Simulation summary

crystal & system & theory & remark & energy change on desorption of the etch product [eV] \\
\hline
amorphous Al2O3 with 7.2 F per nm² & reaction Al(HCOO)3* → Al vacancy + Al(HCOO)3(g) at a top Al atom (originally bonded to 2 O and 2 F), 1.11 nm² cell & HSE06-D3(BJ)//r²SCAN+rVV10 & not checked against measurements; one patch of a glass that a learned potential made; the surface is metastable, as it has a lower form & 3.45 \\
AlF$_{3}$/α-AlF$_{3}$(01-12) with one AlF$_{3}$ unit added & reaction Al(HCOO)* + 2 F* → AlF2(HCOO)(g) at the added Al atom (originally bonded to 5 F), lateral cell area of 1.92 nm² & HSE06-D3(BJ)//r²SCAN+rVV10 & not checked against measurements; a state may be metastable & 3.09 \\